Simulation summary

- ordered In0.5Al0.5P [P-4m2], Ru atom occupying an In lattice site (RuIn), with the pure elements as reservoirs: r²SCAN with HSE06 band edges (remark: not checked against measurements) formation energy with Fermi level in mid gap 1.91 eV, most stable charge with Fermi level in mid gap 0.00 e
- YAl3N4 [Cm], Be atom occupying an Al lattice site (BeAl), an ordered alloy, on the 2a site with 4 N neighbours at a mean 1.92 Å, with the pure elements as reservoirs: r²SCAN with HSE06 band edges (remark: not checked against measurements) formation energy with Fermi level in mid gap 2.02 eV, most stable charge with Fermi level in mid gap -1 e